Relaxed structures from a DFT study of WF6 adsorbed on bare diamond(100), with symmetric dimers (2×1)

They can include metastable forms and reference structures, such as a clean host or a free molecule. Learned potentials proposed many of the starting structures, and made any amorphous part.

A slab (C128F6H16W), relaxed in r2SCAN+rVV10 with the first 64 atoms held:
151
Lattice="10.0616 0 0 0 10.0616 0 0 0 28" pbc="T T F"
H 0.001 0.067 5
H 2.516 0.067 5
H 5.032 0.066 5
H 7.547 0.067 5
H 0.001 2.549 5.038
H 2.516 2.549 5.038
H 5.032 2.549 5.038
H 7.547 2.549 5.038
H 0 5.096 5.001
H 2.516 5.096 5.001
H 5.031 5.096 5.001
H 7.546 5.096 5.001
H 0 7.579 5.038
H 2.516 7.579 5.038
H 5.031 7.579 5.038
H 7.546 7.579 5.038
C 0.001 0.481 6.013
C 2.516 0.481 6.013
C 5.032 0.481 6.013
C 7.547 0.481 6.013
C 0.001 2.103 6.038
C 2.516 2.103 6.038
C 5.032 2.103 6.038
C 7.547 2.103 6.038
C 0.001 5.511 6.014
C 2.516 5.511 6.014
C 5.031 5.511 6.014
C 7.547 5.511 6.014
C 0 7.133 6.038
C 2.516 7.133 6.038
C 5.031 7.133 6.038
C 7.547 7.133 6.038
C 1.258 0.115 6.818
C 3.774 0.115 6.818
C 6.289 0.115 6.818
C 8.805 0.115 6.818
C 1.258 5.146 6.818
C 3.774 5.146 6.818
C 6.289 5.146 6.818
C 8.804 5.146 6.818
C 1.258 2.451 6.853
C 3.774 2.451 6.853
C 6.289 2.451 6.853
C 8.805 2.451 6.853
C 1.258 7.481 6.852
C 3.774 7.481 6.853
C 6.289 7.481 6.853
C 8.804 7.481 6.853
C 1.258 3.819 7.641
C 3.774 3.819 7.641
C 6.289 3.819 7.641
C 8.804 3.819 7.641
C 1.258 8.85 7.641
C 3.774 8.85 7.641
C 6.289 8.85 7.641
C 8.804 8.85 7.641
C 1.258 1.255 7.83
C 3.774 1.255 7.829
C 6.289 1.255 7.83
C 8.805 1.255 7.829
C 1.258 6.286 7.829
C 3.774 6.286 7.83
C 6.289 6.286 7.83
C 8.804 6.286 7.83
C 0 3.821 8.565
C 2.516 3.821 8.565
C 5.032 3.821 8.565
C 7.547 3.82 8.564
C 5.035 8.85 8.57
C 7.547 8.85 8.564
C 10.058 8.85 8.57
C 2.516 8.852 8.563
C 0.001 1.258 8.679
C 2.516 1.258 8.68
C 5.03 1.258 8.679
C 7.547 1.259 8.677
C 2.516 6.288 8.68
C 5.035 6.29 8.687
C 7.547 6.287 8.681
C 10.059 6.29 8.686
C 0.001 2.564 9.436
C 2.516 2.565 9.437
C 5.031 2.564 9.436
C 7.547 2.564 9.434
C 2.516 7.596 9.435
C 7.547 7.591 9.44
C 5.043 7.593 9.454
C 10.051 7.593 9.454
C 0.001 0.015 9.595
C 2.516 0.015 9.598
C 5.031 0.015 9.595
C 7.547 0.016 9.59
C -0.001 5.046 9.602
C 2.516 5.045 9.601
C 5.033 5.046 9.603
C 7.547 5.043 9.6
C 1.259 2.565 10.273
C 3.773 2.565 10.273
C 6.289 2.564 10.27
C 8.805 2.564 10.27
C 1.258 7.6 10.274
C 3.774 7.6 10.274
C 6.321 7.593 10.303
C 8.773 7.593 10.303
C 1.259 0.015 10.539
C 3.773 0.015 10.539
C 6.289 0.017 10.526
C 8.805 0.017 10.526
C 1.258 5.045 10.544
C 3.774 5.045 10.544
C 6.293 5.044 10.544
C 8.801 5.044 10.544
C 1.259 1.376 11.324
C 3.773 1.376 11.324
C 6.289 1.374 11.32
C 8.805 1.374 11.32
C 6.29 3.702 11.348
C 8.804 3.702 11.348
C 1.258 6.41 11.326
C 3.774 6.41 11.326
C 6.309 6.409 11.34
C 8.785 6.409 11.34
C 1.256 8.743 11.347
C 3.776 8.743 11.348
C 6.301 8.745 11.33
C 8.793 8.745 11.33
C 1.258 3.706 11.353
C 3.774 3.706 11.353
C 0 1.842 12.009
C 2.516 1.847 12.007
C 5.032 1.842 12.009
C 7.547 1.844 11.999
C -0.001 3.214 12.014
C 2.516 3.221 12.026
C 5.033 3.215 12.015
C 7.547 3.216 12.02
C 2.516 6.885 12.011
C 5.036 6.892 11.984
C 10.058 6.892 11.984
C 2.516 8.259 12.023
C 5.04 8.265 12.016
C 10.054 8.265 12.015
C 7.547 8.418 12.131
C 7.547 6.758 12.202
F 7.546 9.083 13.334
F 6.098 5.131 13.773
F 9.001 5.127 13.771
W 7.551 6.14 14.336
F 6.32 7.372 14.901
F 8.79 7.37 14.891
F 7.55 4.948 15.751

A slab (C128F6H16W), relaxed in r2SCAN+rVV10 with the first 64 atoms held:
151
Lattice="10.0616 0 0 0 10.0616 0 0 0 28" pbc="T T F"
H 0.001 0.067 5
H 2.516 0.067 5
H 5.032 0.066 5
H 7.547 0.067 5
H 0.001 2.549 5.038
H 2.516 2.549 5.038
H 5.032 2.549 5.038
H 7.547 2.549 5.038
H 0 5.096 5.001
H 2.516 5.096 5.001
H 5.031 5.096 5.001
H 7.546 5.096 5.001
H 0 7.579 5.038
H 2.516 7.579 5.038
H 5.031 7.579 5.038
H 7.546 7.579 5.038
C 0.001 0.481 6.013
C 2.516 0.481 6.013
C 5.032 0.481 6.013
C 7.547 0.481 6.013
C 0.001 2.103 6.038
C 2.516 2.103 6.038
C 5.032 2.103 6.038
C 7.547 2.103 6.038
C 0.001 5.511 6.014
C 2.516 5.511 6.014
C 5.031 5.511 6.014
C 7.547 5.511 6.014
C 0 7.133 6.038
C 2.516 7.133 6.038
C 5.031 7.133 6.038
C 7.547 7.133 6.038
C 1.258 0.115 6.818
C 3.774 0.115 6.818
C 6.289 0.115 6.818
C 8.805 0.115 6.818
C 1.258 5.146 6.818
C 3.774 5.146 6.818
C 6.289 5.146 6.818
C 8.804 5.146 6.818
C 1.258 2.451 6.853
C 3.774 2.451 6.853
C 6.289 2.451 6.853
C 8.805 2.451 6.853
C 1.258 7.481 6.852
C 3.774 7.481 6.853
C 6.289 7.481 6.853
C 8.804 7.481 6.853
C 1.258 3.819 7.641
C 3.774 3.819 7.641
C 6.289 3.819 7.641
C 8.804 3.819 7.641
C 1.258 8.85 7.641
C 3.774 8.85 7.641
C 6.289 8.85 7.641
C 8.804 8.85 7.641
C 1.258 1.255 7.83
C 3.774 1.255 7.829
C 6.289 1.255 7.83
C 8.805 1.255 7.829
C 1.258 6.286 7.829
C 3.774 6.286 7.83
C 6.289 6.286 7.83
C 8.804 6.286 7.83
C 0 3.821 8.566
C 2.516 3.821 8.565
C 5.031 3.821 8.566
C 7.547 3.821 8.566
C 0 8.851 8.565
C 2.516 8.852 8.565
C 5.031 8.852 8.565
C 7.547 8.852 8.565
C 0.001 1.258 8.681
C 2.516 1.258 8.681
C 5.031 1.258 8.681
C 7.547 1.258 8.681
C 0 6.288 8.681
C 2.516 6.288 8.681
C 5.031 6.288 8.682
C 7.547 6.288 8.682
C 0.001 2.565 9.438
C 2.516 2.564 9.438
C 5.031 2.564 9.438
C 7.547 2.564 9.438
C 0.001 7.595 9.438
C 2.516 7.596 9.438
C 5.031 7.595 9.438
C 7.547 7.596 9.438
C 0.001 0.014 9.601
C 2.516 0.014 9.6
C 5.031 0.014 9.6
C 7.547 0.014 9.601
C 0.001 5.045 9.601
C 2.516 5.045 9.601
C 5.031 5.045 9.601
C 7.547 5.045 9.602
C 1.258 2.566 10.275
C 3.773 2.566 10.274
C 6.289 2.566 10.274
C 8.805 2.566 10.275
C 1.258 7.598 10.275
C 3.773 7.598 10.274
C 6.289 7.598 10.275
C 8.805 7.598 10.275
C 1.258 0.014 10.543
C 3.773 0.014 10.543
C 6.289 0.014 10.543
C 8.805 0.014 10.544
C 1.258 5.045 10.544
C 3.774 5.045 10.544
C 6.289 5.045 10.545
C 8.804 5.045 10.545
C 1.258 1.377 11.329
C 3.773 1.377 11.327
C 6.289 1.377 11.327
C 8.805 1.377 11.329
C 1.258 6.408 11.329
C 3.773 6.409 11.329
C 6.289 6.409 11.329
C 8.804 6.408 11.329
C 1.258 3.708 11.354
C 3.774 3.708 11.353
C 6.289 3.708 11.354
C 8.804 3.708 11.354
C 1.258 8.739 11.353
C 3.773 8.74 11.352
C 6.289 8.74 11.352
C 8.805 8.739 11.353
C 0.001 1.849 12.01
C 2.516 1.847 12.012
C 5.031 1.848 12.009
C 7.547 1.847 12.012
C 0.001 3.224 12.027
C 2.516 3.222 12.023
C 5.031 3.222 12.023
C 7.546 3.222 12.023
C 0.001 6.881 12.011
C 2.516 6.883 12.008
C 5.031 6.883 12.008
C 7.546 6.883 12.008
C 0.001 8.256 12.025
C 2.516 8.257 12.027
C 5.031 8.257 12.024
C 7.547 8.257 12.027
F 3.741 5.064 14.188
F 6.333 5.066 14.186
F 5.038 3.227 15.491
W 5.038 5.065 15.502
F 5.037 6.903 15.492
F 3.731 5.064 16.793
F 6.346 5.065 16.79

A slab (C128F6H16W), relaxed in r2SCAN+rVV10 with the first 64 atoms held:
151
Lattice="10.0616 0 0 0 10.0616 0 0 0 28" pbc="T T F"
H 0.001 0.067 5
H 2.516 0.067 5
H 5.032 0.066 5
H 7.547 0.067 5
H 0.001 2.549 5.038
H 2.516 2.549 5.038
H 5.032 2.549 5.038
H 7.547 2.549 5.038
H 0 5.096 5.001
H 2.516 5.096 5.001
H 5.031 5.096 5.001
H 7.546 5.096 5.001
H 0 7.579 5.038
H 2.516 7.579 5.038
H 5.031 7.579 5.038
H 7.546 7.579 5.038
C 0.001 0.481 6.013
C 2.516 0.481 6.013
C 5.032 0.481 6.013
C 7.547 0.481 6.013
C 0.001 2.103 6.038
C 2.516 2.103 6.038
C 5.032 2.103 6.038
C 7.547 2.103 6.038
C 0.001 5.511 6.014
C 2.516 5.511 6.014
C 5.031 5.511 6.014
C 7.547 5.511 6.014
C 0 7.133 6.038
C 2.516 7.133 6.038
C 5.031 7.133 6.038
C 7.547 7.133 6.038
C 1.258 0.115 6.818
C 3.774 0.115 6.818
C 6.289 0.115 6.818
C 8.805 0.115 6.818
C 1.258 5.146 6.818
C 3.774 5.146 6.818
C 6.289 5.146 6.818
C 8.804 5.146 6.818
C 1.258 2.451 6.853
C 3.774 2.451 6.853
C 6.289 2.451 6.853
C 8.805 2.451 6.853
C 1.258 7.481 6.852
C 3.774 7.481 6.853
C 6.289 7.481 6.853
C 8.804 7.481 6.853
C 1.258 3.819 7.641
C 3.774 3.819 7.641
C 6.289 3.819 7.641
C 8.804 3.819 7.641
C 1.258 8.85 7.641
C 3.774 8.85 7.641
C 6.289 8.85 7.641
C 8.804 8.85 7.641
C 1.258 1.255 7.83
C 3.774 1.255 7.829
C 6.289 1.255 7.83
C 8.805 1.255 7.829
C 1.258 6.286 7.829
C 3.774 6.286 7.83
C 6.289 6.286 7.83
C 8.804 6.286 7.83
C 2.512 3.82 8.565
C 5.036 3.819 8.57
C 7.551 3.818 8.574
C 10.057 3.819 8.568
C -0.001 8.85 8.562
C 2.516 8.85 8.562
C 5.032 8.851 8.564
C 7.546 8.851 8.563
C 2.514 1.258 8.68
C 5.035 1.259 8.684
C 7.551 1.26 8.688
C 10.058 1.258 8.682
C -0.001 6.29 8.678
C 2.516 6.29 8.677
C 5.032 6.288 8.68
C 7.546 6.289 8.68
C 2.505 2.563 9.439
C 5.042 2.563 9.449
C 10.052 2.562 9.448
C 0 7.595 9.436
C 2.516 7.595 9.435
C 5.032 7.595 9.437
C 7.546 7.595 9.437
C 7.561 2.562 9.462
C 2.516 0.009 9.591
C 5.032 0.013 9.598
C 7.547 0.011 9.597
C 10.061 0.01 9.591
C 2.516 5.048 9.592
C 5.032 5.045 9.599
C 7.547 5.047 9.598
C 10.06 5.047 9.592
C 1.232 2.565 10.283
C 3.767 2.566 10.264
C 6.322 2.564 10.308
C 8.812 2.563 10.328
C 1.258 7.597 10.271
C 3.773 7.597 10.273
C 6.289 7.597 10.274
C 8.803 7.597 10.273
C 1.259 0.009 10.524
C 3.771 0.011 10.535
C 6.29 0.011 10.54
C 8.803 0.009 10.533
C 1.259 5.049 10.525
C 3.771 5.046 10.536
C 6.29 5.047 10.54
C 8.803 5.049 10.534
C 1.25 1.373 11.292
C 3.766 1.376 11.309
C 6.3 1.37 11.33
C 8.81 1.369 11.326
C 1.25 3.713 11.318
C 3.766 3.709 11.334
C 1.258 6.408 11.323
C 3.773 6.408 11.326
C 6.289 6.409 11.327
C 8.804 6.409 11.325
C 1.258 8.739 11.348
C 6.299 3.715 11.354
C 8.81 3.717 11.351
C 3.773 8.739 11.35
C 6.289 8.738 11.352
C 8.804 8.738 11.35
C 2.505 1.85 11.988
C 5.024 1.849 11.97
C 2.505 3.224 12.004
C 5.024 3.224 11.986
C 0.001 6.881 12.005
C 2.515 6.88 12.006
C 5.03 6.88 12.009
C 7.547 6.88 12.009
C 0.001 8.254 12.02
C 2.515 8.255 12.022
C 5.03 8.254 12.024
C 7.547 8.255 12.025
C 0.017 1.722 12.096
C 7.559 1.751 12.147
C 0.016 3.351 12.114
C 7.558 3.322 12.164
F 0.068 1.192 13.351
F 0.066 3.85 13.382
W 7.263 2.518 14.122
F 5.902 1.286 14.369
F 5.889 3.727 14.4
F 8.31 1.297 15.014
F 8.297 3.733 15.039

A slab (C128F6H16W), relaxed in r2SCAN+rVV10 with the first 64 atoms held:
151
Lattice="10.0616 0 0 0 10.0616 0 0 0 28" pbc="T T F"
H 0.001 0.067 5
H 2.516 0.067 5
H 5.032 0.066 5
H 7.547 0.067 5
H 0.001 2.549 5.038
H 2.516 2.549 5.038
H 5.032 2.549 5.038
H 7.547 2.549 5.038
H 0 5.096 5.001
H 2.516 5.096 5.001
H 5.031 5.096 5.001
H 7.546 5.096 5.001
H 0 7.579 5.038
H 2.516 7.579 5.038
H 5.031 7.579 5.038
H 7.546 7.579 5.038
C 0.001 0.481 6.013
C 2.516 0.481 6.013
C 5.032 0.481 6.013
C 7.547 0.481 6.013
C 0.001 2.103 6.038
C 2.516 2.103 6.038
C 5.032 2.103 6.038
C 7.547 2.103 6.038
C 0.001 5.511 6.014
C 2.516 5.511 6.014
C 5.031 5.511 6.014
C 7.547 5.511 6.014
C 0 7.133 6.038
C 2.516 7.133 6.038
C 5.031 7.133 6.038
C 7.547 7.133 6.038
C 1.258 0.115 6.818
C 3.774 0.115 6.818
C 6.289 0.115 6.818
C 8.805 0.115 6.818
C 1.258 5.146 6.818
C 3.774 5.146 6.818
C 6.289 5.146 6.818
C 8.804 5.146 6.818
C 1.258 2.451 6.853
C 3.774 2.451 6.853
C 6.289 2.451 6.853
C 8.805 2.451 6.853
C 1.258 7.481 6.852
C 3.774 7.481 6.853
C 6.289 7.481 6.853
C 8.804 7.481 6.853
C 1.258 3.819 7.641
C 3.774 3.819 7.641
C 6.289 3.819 7.641
C 8.804 3.819 7.641
C 1.258 8.85 7.641
C 3.774 8.85 7.641
C 6.289 8.85 7.641
C 8.804 8.85 7.641
C 1.258 1.255 7.83
C 3.774 1.255 7.829
C 6.289 1.255 7.83
C 8.805 1.255 7.829
C 1.258 6.286 7.829
C 3.774 6.286 7.83
C 6.289 6.286 7.83
C 8.804 6.286 7.83
C 0.001 3.821 8.565
C 2.516 3.821 8.565
C 5.031 3.821 8.565
C 7.547 3.821 8.565
C 0 8.851 8.565
C 2.516 8.852 8.565
C 5.031 8.852 8.566
C 7.547 8.852 8.565
C 0.001 1.258 8.682
C 2.516 1.257 8.681
C 5.031 1.258 8.682
C 7.547 1.257 8.681
C 0.001 6.288 8.681
C 2.516 6.288 8.681
C 5.031 6.288 8.681
C 7.547 6.288 8.681
C 0.001 2.565 9.438
C 2.516 2.564 9.438
C 5.031 2.565 9.438
C 7.547 2.564 9.438
C 0.001 7.595 9.438
C 2.516 7.596 9.438
C 5.031 7.595 9.438
C 7.547 7.595 9.438
C 0.001 0.014 9.601
C 2.516 0.014 9.601
C 5.031 0.014 9.601
C 7.547 0.014 9.601
C 0.001 5.045 9.601
C 2.516 5.045 9.601
C 5.031 5.045 9.601
C 7.547 5.045 9.6
C 1.258 2.567 10.275
C 3.773 2.567 10.275
C 6.289 2.567 10.274
C 8.805 2.567 10.274
C 1.258 7.597 10.275
C 3.773 7.597 10.275
C 6.289 7.597 10.274
C 8.805 7.597 10.274
C 1.258 0.014 10.544
C 3.774 0.014 10.544
C 6.289 0.014 10.544
C 8.804 0.014 10.544
C 1.258 5.045 10.543
C 3.773 5.045 10.543
C 6.289 5.045 10.543
C 8.805 5.045 10.543
C 1.258 1.378 11.329
C 3.774 1.378 11.329
C 6.289 1.378 11.329
C 8.805 1.378 11.329
C 1.258 6.408 11.328
C 3.774 6.408 11.328
C 6.289 6.407 11.327
C 8.805 6.407 11.327
C 1.258 3.709 11.353
C 3.774 3.709 11.353
C 6.289 3.709 11.352
C 8.805 3.709 11.352
C 1.258 8.739 11.354
C 3.774 8.739 11.354
C 6.289 8.739 11.354
C 8.805 8.739 11.354
C 0 1.852 12.008
C 2.516 1.85 12.011
C 5.032 1.852 12.007
C 7.547 1.852 12.007
C 0 3.226 12.027
C 2.516 3.225 12.025
C 5.032 3.226 12.027
C 7.547 3.226 12.024
C 0 6.878 12.012
C 2.516 6.88 12.01
C 5.032 6.878 12.012
C 7.547 6.879 12.009
C 0 8.253 12.023
C 2.516 8.254 12.027
C 5.032 8.252 12.023
C 7.547 8.253 12.023
F 6.222 0.033 14.181
F 8.816 0.034 14.183
W 7.518 0.04 15.497
F 7.518 1.879 15.476
F 7.519 8.264 15.494
F 6.211 0.045 16.786
F 8.825 0.047 16.787

A slab (C128F6H16W), relaxed in r2SCAN+rVV10 with the first 64 atoms held:
151
Lattice="10.0616 0 0 0 10.0616 0 0 0 28" pbc="T T F"
H 0.001 0.067 5
H 2.516 0.067 5
H 5.032 0.066 5
H 7.547 0.067 5
H 0.001 2.549 5.038
H 2.516 2.549 5.038
H 5.032 2.549 5.038
H 7.547 2.549 5.038
H 0 5.096 5.001
H 2.516 5.096 5.001
H 5.031 5.096 5.001
H 7.546 5.096 5.001
H 0 7.579 5.038
H 2.516 7.579 5.038
H 5.031 7.579 5.038
H 7.546 7.579 5.038
C 0.001 0.481 6.013
C 2.516 0.481 6.013
C 5.032 0.481 6.013
C 7.547 0.481 6.013
C 0.001 2.103 6.038
C 2.516 2.103 6.038
C 5.032 2.103 6.038
C 7.547 2.103 6.038
C 0.001 5.511 6.014
C 2.516 5.511 6.014
C 5.031 5.511 6.014
C 7.547 5.511 6.014
C 0 7.133 6.038
C 2.516 7.133 6.038
C 5.031 7.133 6.038
C 7.547 7.133 6.038
C 1.258 0.115 6.818
C 3.774 0.115 6.818
C 6.289 0.115 6.818
C 8.805 0.115 6.818
C 1.258 5.146 6.818
C 3.774 5.146 6.818
C 6.289 5.146 6.818
C 8.804 5.146 6.818
C 1.258 2.451 6.853
C 3.774 2.451 6.853
C 6.289 2.451 6.853
C 8.805 2.451 6.853
C 1.258 7.481 6.852
C 3.774 7.481 6.853
C 6.289 7.481 6.853
C 8.804 7.481 6.853
C 1.258 3.819 7.641
C 3.774 3.819 7.641
C 6.289 3.819 7.641
C 8.804 3.819 7.641
C 1.258 8.85 7.641
C 3.774 8.85 7.641
C 6.289 8.85 7.641
C 8.804 8.85 7.641
C 1.258 1.255 7.83
C 3.774 1.255 7.829
C 6.289 1.255 7.83
C 8.805 1.255 7.829
C 1.258 6.286 7.829
C 3.774 6.286 7.83
C 6.289 6.286 7.83
C 8.804 6.286 7.83
C 0 3.821 8.565
C 2.516 3.821 8.565
C 5.031 3.821 8.565
C 7.546 3.821 8.565
C 0 8.851 8.565
C 2.516 8.851 8.565
C 5.031 8.852 8.566
C 7.546 8.852 8.565
C 0.001 1.257 8.681
C 2.516 1.258 8.681
C 5.031 1.257 8.682
C 7.547 1.258 8.681
C 0 6.288 8.681
C 2.516 6.288 8.681
C 5.031 6.288 8.682
C 7.546 6.288 8.681
C 0.001 2.564 9.438
C 2.516 2.565 9.438
C 5.031 2.564 9.438
C 7.547 2.565 9.438
C 0.001 7.595 9.438
C 2.516 7.595 9.438
C 5.031 7.596 9.438
C 7.546 7.595 9.438
C 0 0.014 9.601
C 2.516 0.014 9.601
C 5.031 0.014 9.601
C 7.547 0.014 9.601
C 0.001 5.045 9.6
C 2.516 5.045 9.6
C 5.031 5.045 9.601
C 7.546 5.045 9.601
C 1.258 2.567 10.274
C 3.774 2.567 10.275
C 6.289 2.567 10.275
C 8.804 2.567 10.274
C 1.258 7.596 10.274
C 3.774 7.597 10.275
C 6.289 7.597 10.275
C 8.804 7.596 10.274
C 1.258 0.014 10.544
C 3.773 0.014 10.544
C 6.289 0.014 10.544
C 8.804 0.014 10.544
C 1.258 5.045 10.543
C 3.774 5.045 10.543
C 6.289 5.045 10.544
C 8.804 5.045 10.543
C 1.258 1.378 11.329
C 3.773 1.378 11.329
C 6.289 1.378 11.329
C 8.804 1.378 11.329
C 1.259 6.407 11.327
C 3.774 6.408 11.328
C 6.289 6.408 11.329
C 8.804 6.407 11.327
C 1.259 3.709 11.352
C 3.774 3.709 11.353
C 6.289 3.709 11.353
C 8.804 3.709 11.352
C 1.258 8.739 11.353
C 3.773 8.739 11.354
C 6.289 8.739 11.354
C 8.804 8.738 11.353
C 0.001 1.852 12.007
C 2.515 1.852 12.008
C 5.031 1.85 12.011
C 7.547 1.852 12.008
C 0.001 3.226 12.024
C 2.516 3.226 12.027
C 5.031 3.225 12.025
C 7.547 3.226 12.027
C 0.001 6.878 12.008
C 2.516 6.878 12.012
C 5.031 6.88 12.01
C 7.547 6.878 12.012
C 0.001 8.253 12.023
C 2.515 8.252 12.023
C 5.031 8.254 12.027
C 7.547 8.252 12.023
F 1.287 0.033 14.192
F 8.756 0.023 14.17
W 10.041 0.02 15.496
F 10.032 1.858 15.497
F 10.051 8.243 15.472
F 1.274 0.018 16.799
F 8.721 0.002 16.772
